Calculated properties

Task: estimate the HSEsol result for intermetallic MoIr2Cu (space group P4/mmm).
Answer: lowest zone-centre optic mode frequency (negative when imaginary) 109.0 cm^-1

Q: What does LDA give for intermetallic CoCuIn3 (space group P3m1) (remark: doubtful: it includes the strain energy of another functional's geometry)?
A: The ΔH_f is -0.05 eV atom⁻¹.

Task: estimate the r²SCAN result for Cd3Hg2S4Te (space group Imm2) (remark: without LO-TO splitting).
Answer: highest phonon wavenumber at q = 0 (without LO–TO splitting) 268 cm^-1

Q: What does LDA give for intermetallic Hf2Cr3Pt (space group R-3m) (remark: doubtful: it includes the strain energy of another functional's geometry)?
A: The ΔH_f is -0.33 eV atom⁻¹.

Q: What does GGA-PBEsol give for the zinc rhodium copper silicide ZnRhCuSi (space group F-43m)?
A: The cell volume per atom is 12.6 Å3/atom.

Task: estimate the r²SCAN result for Ti2N2S (space group P-3m1).
Answer: bulk modulus B 181 GPa

Q: What does HSE06+D3(BJ) give for TiSn2Se6 (space group P-31m)?
A: The Voigt–Reuss–Hill shear modulus is 23.82 GPa, the E_VRH is 59.77 GPa, the elastic tensor component C11 is 114.7 GPa, the elastic tensor component C12 is 36.49 GPa, the elastic tensor component C13 is 17.95 GPa and the elastic tensor component C33 is 42.10 GPa.

Task: estimate the LDA result for Mg4SSeTe2 (space group R3m).
Answer: calculated smallest direct gap 1.552 eV

Q: What does r²SCAN give for Mg4TaNbN6 (space group Cm) (+0.8% biaxial strain in the (100) plane)?
A: The lowest zone-centre optic mode frequency (negative when imaginary) is 153.8 cm^-1, the one-third of the trace of the high-frequency dielectric tensor is 5.059 and the long-wavelength index of refraction (isotropic average) is 2.249.

Q: What does PET-OMAD-S+D3(BJ) (machine-learned potential) give for 4H-SiC (+1.6% [11-20] uniaxial strain)?
A: The E_strain is 3.600 meV per atom and the uniaxial tensile stress (negative in compression) is 7.017 GPa.

Q: What does r²SCAN give for the magnesium nickel phosphide MgNiP (space group I4/mmm)?
A: The c-axis resistivity–mean free path product is 40.84 10⁻¹⁶ Ω m².

Q: What does QSGW give for zinc-blende MgSe (+2.25% biaxial strain parallel to (111))?
A: The calculated VBM–CBM gap is 4.69 eV.
Experimentally, unstrained MgSe (zinc blende, F-43m) has a band gap of 4.05 eV (300 K).

Task: estimate the HISS result for the hafnium oxide Hf3O (space group R-3c).
Answer: calculated VBM–CBM gap 0.00 eV

Task: estimate the PET-OMat-S (machine-learned potential) result for MgGeN2 (space group R3m).
Answer: cell volume per atom 12.3 Å3/atom

Q: What does DD-RSH-CAM give for YAlO3 (space group R-3c)?
A: The calculated VBM–CBM gap is 8.33 eV.

Q: What does AM05 give for LaCu2SiAs (space group I4mm)?
A: The near-Fermi-level density of states (DOS, window half-width ≈ 0.2 eV) is 0.340 states/eV per atom.

Q: What does optB88-vdW give for Li3SbS4 (space group P-43m)?
A: The lowest zone-centre optic mode frequency (negative when imaginary) is 120.1 cm^-1.

Task: estimate the SCAN result for ordered W0.5Mo0.5Si (space group P-6m2).
Answer: near-Fermi-level density of states (DOS, window half-width ≈ 0.2 eV) 0.324 states/eV per atom and average Fermi velocity 4.530 10⁵ m/s

Task: estimate the HSE result for ordered Ta2.5Nb0.5Si (space group P-4m2).
Answer: calculated VBM–CBM gap 0.00 eV

Task: estimate the r2SCAN+D3(BJ) result for Hf3TeS2H3Br3 (space group Cm).
Answer: cell volume per atom 19.1 Å3/atom

Task: estimate the rVV10 result for V2SSeTe2 (space group R3m).
Answer: net magnetization 0.27 Bohr magnetons per atom

Q: What does r²SCAN give for intermetallic Y2RuNiZn (space group Imm2) (-2% biaxial strain parallel to (001))?
A: The lowest zone-centre optic mode frequency (negative when imaginary) is 92.71 cm^-1.

Q: What does HSE give for GaAl2B2P5 (space group R3m)?
A: The ΔH_f is -0.33 eV atom⁻¹.

Q: What does HSE give for RbLiCdTe2 (space group I-4m2) (on the lattice of RbLiMgTe2)?
A: The calculated VBM–CBM gap is 2.24 eV.

Task: estimate the PET-MAD-S 1.6 (machine-learned potential) result for antifluorite K2Te (+4.5% [001] uniaxial strain, lateral dimensions fixed).
Answer: E_strain 6.849 meV per atom and uniaxial tensile stress (negative in compression) 1.070 GPa

Q: What does r²SCAN give for the calcium zirconium tin nitride Ca2ZrSnN4 (space group P2/m) (pressure: 4 GPa)?
A: The cell volume per atom is 12.9 Å3/atom.

Q: What does GGA-PBEsol give for the rubidium thallium iodide Rb2TlI3 (space group Immm) (+0.75% biaxial strain parallel to (001))?
A: The E_strain is 0.329 meV per atom and the mean in-plane stress σ_∥ (positive = tensile) is 0.158 GPa.

Task: estimate the GGA-PBEsol result for RbNiSbF6 (space group P3) (remark: doubtful).
Answer: orientationally averaged effective hole mass (harmonic average) 7.187 mₑ

Q: What does HSE give for Ag4S3O3 (space group P1)?
A: The calculated smallest direct gap is 1.042 eV.

Task: estimate the GGA-PBEsol result for KBaAgVSe4 (space group I-4).
Answer: ΔH_f -0.93 eV atom⁻¹

Q: What does HSE give for intermetallic Nb5Ag (space group Cmmm) (+3% [100] uniaxial strain)?
A: The near-Fermi-level density of states (DOS, window half-width ≈ 0.2 eV) is 0.672 states/eV per atom, the E_strain is 7.996 meV per atom and the uniaxial tensile stress (negative in compression) is 4.978 GPa.

Task: estimate the TASK result for HgCd3Se2Te2 (space group Cmm2).
Answer: orientationally averaged effective hole mass (harmonic average) 0.247 mₑ